Within HSE06-D3(BJ)//r²SCAN+rVV10, the reaction O-H* + GeH4 → O-GeH3* + H2 on amorphous SiO$_2$ with 4.1 OH per 100 Å² of surface (surface cell area 1.45 nm²) (remark: r2SCAN+rVV10 missed its lab check on barriers; one patch of a glass that a learned potential made; the adsorbed and transition states count from slightly different forms of the surface; the slab has a lower form) is found to have an activation barrier (from the adsorbed state) of 1.82 eV. Within RPBE//r²SCAN+rVV10, the reaction SiH3Cl(g) → SiH2Cl* + H* (dissociative adsorption) at two top atoms that surface each other across a trough (bare Si and bare Si) on otherwise H-covered Si(110) (1.25 nm² cell) (remark: r2SCAN+rVV10 missed its lab check on barriers) is found to have an activation barrier (from the adsorbed state) of 0.32 eV, a transition-state energy (relative to the separated reactants) of 0.45 eV, a reverse barrier of 2.27 eV and an overall barrier (largest rise from any state to a later one) of 0.45 eV.